1. single hydrogen atom at an oxygen vacancy site in a-InGaZnO4, charge state 0, H bonded to Zn (1.78 Å) and In (1.92 Å), closest O 2.59 Å away from H: r2SCAN (remark: a learned potential made the glass) Bader net charge on hydrogen -0.47 e
2. methylated amorphous SiO2 with 2.8 × 10¹⁴ Si-CH3/cm² and 1.4 × 10¹⁴ OH/cm² (SiOCH model), reaction Ru(acac)2(CO)2 → Ru(acac)2(CO)* + CO (Ru(acac)2(CO)2 = bis(acetylacetonato)dicarbonylruthenium) at a full inhibitor layer of (dimethylamino)trimethylsilane (bound by SiMe3(NMe2) + H* → SiC3H9* + C2H7N; 0.7 per nm²), 1.45 nm² supercell, gas pressure 10 Pa: transition-state theory on ωB97M-V//r²SCAN+rVV10 (remark: not checked against measurements; one patch of a glass that a learned potential made; the slab may have a lower form; with estimated vibrations) log10 of the net turnover frequency in s⁻¹ at 150 °C, neglecting competing reactions -11.9, log10 of the net turnover frequency in s⁻¹ at 250 °C, neglecting competing reactions -10.3, log10 of the net turnover frequency in s⁻¹ at 350 °C, neglecting competing reactions -9.1
3. bare monoclinic HfO2(-111), one impact of a neutral 15 eV Ar atom, incident along the normal, aimed at a point 0.1 Å from the highest Hf atom, on a line that passes 1.69 Å from O at the top and 0.10 Å from Hf 0.9 Å below the top, slab at 0 K: r²SCAN molecular dynamics (remark: not checked against measurements; one trajectory, not a mean) number of unhealed bond breaks in the slab 0.00
4. isolated slab with 6 metal-atom layers built from bulk P42/nmc HfO2 in the (101) orientation, orientation referred to a 3.6 Å × 3.6 Å × 5.2 Å cell, uncovered faces, each 45 Å² cell containing 1 Ba in place of central-layer Hf plus 1 O vacancy: r²SCAN+rVV10 (remark: not checked against measurements; includes the doped film's leaving its phase; the k-mesh can miss a band edge) surface ionization potential on the side where the vacuum level lies higher 6.52 eV, ionisation energy on the lower-vacuum-level side 6.40 eV, EA (higher-vacuum-level surface) 2.27 eV, electron affinity χ at the face with the lower vacuum level 2.16 eV, calculated E_g (counting any surface states) 4.2 eV
5. glassy In2O3, O atom (bonded to 4 In; 3.30 Å from the defect) at interstitial H (charge +1; as a hydroxyl; nearest metals In at 2.6 Å, In at 2.7 Å, In at 2.8 Å, In at 2.9 Å and In at 3.1 Å): r2SCAN (remark: such values missed their lab check; a learned potential made the glass) ¹⁷O QCC (C_Q) -2.00 MHz, electric field gradient asymmetry parameter 0.63
6. SiH4/Si(111)-(2×2) adatom/rest-atom reconstruction (bare), adsorbed as the whole molecule, 0.65 per square nanometre: r²SCAN+rVV10 Bader charge on the adsorbate (net, positive for electron loss) -0.02 e, adsorption-induced vacuum level shift -0.04 eV
7. reaction Ru(Me-amd)2(CO)2* → Ru(Me-amd)2(CO)* + CO* on Ru(0001) precovered with 12.6 Si per nm², 1.59 nm² cell, Me-amd: N,N'-dimethylacetamidinate: optB88-vdW//rev-vdW-DF2 (remark: the same calculation in rev-vdW-DF2 missed its lab check on clean surfaces' barriers; the layer has a lower arrangement that the search missed; the surface itself rearranges; the layer rearranges into a lower form than its reference; the search may have missed a lower arrangement of the layer; DFT didn't follow the whole path; it binds differently on the clean surface) difference in gas-referenced transition-state energy between the covered and clean surfaces (covered − clean) 2.54 eV
8. wurtzite Al0.75Sc0.25N doped with 16.7% Y on the cation sites, fully relaxed Al28Sc12Y8N48 supercell, one special quasi-random structure: r2SCAN (remark: the same calculation in r2SCAN+rVV10 missed its lab check) ε_∞,⊥ 5.21, ion-clamped dielectric constant parallel to c 5.40